Calculated properties

Q: What does PBE give for ordered Sc$_{0.875}$In$_{0.125}$N [P2/m] (at 6 GPa)?
A: The maximum first-shell Sc–neighbour separation r$_{max}$ is 2.264 Å and the volumetric strain is -2.868 %.

Q: What does PBE+D3(BJ) give for ordered Zr$_{0.5}$Ti$_{0.5}$S$_{2}$ [P$\bar{3}$m1] (+1.2% biaxial strain in the (0001) plane)?
A: The cell length a is 3.551 Å, the length of lattice vector c is 11.17 Å, the mass density is 3.638 g/cc, the mean NN distance is 2.497 Å, the distance from sulfur to the closest atom in its first coordination shell is 2.453 Å and the maximum first-shell S–neighbour separation r$_{max}$ is 2.540 Å.